formula & space group & theory & result \\
\hline
Ca4 N8 Sc1 Ta3 & R$\bar{3}$m & r2SCAN & R(450 nm) 28 %; R(550 nm) 17 %; R(633 nm) 10 %; R(650 nm) 8 % \\
Al1 Ga1 Hf1 & Cmmm & r2SCAN & N_5d(E$_F$) of Hf in states/(eV·Hf atom) 0.49; N_4s(E$_F$) of Ga in states/(eV·Ga atom) 0.037; N_4p(E$_F$) of Ga in states/(eV·Ga atom) 0.10; N_3p(E$_F$) of Al in states/(eV·Al atom) 0.12 \\
As1 Pd1 Sm1 & P6$_3$mc & r2SCAN & real part ε$_1$ of the complex permittivity for 633 nm light 6.4; absorptive part ε$_2$ of the complex permittivity for 633 nm light 21 \\
Au1 Ba3 & P4/mmm & r2SCAN & CIELAB lightness 79; a* -2; CIE b* 12; chroma (C*$_{ab}$) 12 \\
K2SrCaF6 & P21/c & r2SCAN & formation energy per atom -3.7 eV per atom \\
Ba2Au4InSn3 & P-4m2 & r2SCAN & width of the hyperbolic region 0.00 eV; average imaginary part of the interband relative permittivity (800–2500 nm) 25 \\
Ru1 Zn4 Zr1 & F$\bar{4}$3m & r2SCAN & slope of E$_g$ versus pressure -1.0 meV/GPa; computed volume deformation potential of the band gap a$_V$ 0.16 eV; computed volume deformation potential of the minimum direct band gap -0.49 eV; bulk modulus −V(∂P/∂V) 155 GPa \\
ordered PtSe$_{0.25}$S$_{0.75}$ & P$\bar{4}$m2 & r2SCAN & VB1–VB2 splitting 0.00 eV \\
LaB2C & R-3m & r2SCAN & number of electrons in occupied 2p states per C atom 3.2; C 2p-band center vs. E$_F$ (occupied states) -4.50 eV \\
Ni3 Se8 & R$\bar{3}$ & r2SCAN & compression modulus 62 GPa \\
AuHfN & Pmmn & r2SCAN & N_5d(E$_F$) of Au in states/(eV·Au atom) 0.035; N_5d(E$_F$) of Hf in states/(eV·Hf atom) 0.14; N_2p(E$_F$) of N in states/(eV·N atom) 0.037 \\
Y3Ga3Al2O12 & Ia-3d & r2SCAN & E_above_hull 0.0 meV atom⁻¹; cohesive energy (E$_{coh}$) 6.24 eV per atom; theoretical density 5.34 g/cm^3 \\